Simulation summary

Fm-3m Ag(111) on Fd-3m La2Hf2O7(110) was studied in r²SCAN+rVV10 with HSE06 band edges (remark: this method failed a lab check: a barrier's change between two metals on one substrate), where its n-SBH equals 2.59 eV and its p-SBH equals 3.31 eV.
the MoP(0001)/Sr3SiO5(110) interface was studied in r²SCAN+rVV10 with HSE06 band edges (remark: this method failed a lab check: a barrier's change between two metals on one substrate), where its n-SBH equals 3.62 eV and its p-SBH equals 1.99 eV.
Within r²SCAN+rVV10 with HSE06 band edges, Fd-3m LaRh2(110) on F-43m TiPtGe(110) (remark: this method failed a lab check: a barrier's change between two metals on one substrate) is found to have an n-SBH of 0.897 eV and a p-SBH of 0.608 eV.
Within r²SCAN+rVV10 with HSE06 band edges, the ML WSSe (Se side down)/Al(110) interface (remark: this method failed a lab check: a barrier's change between two contacts, against spectra) is found to have an n-SBH of 0.621 eV and a p-SBH of 1.31 eV.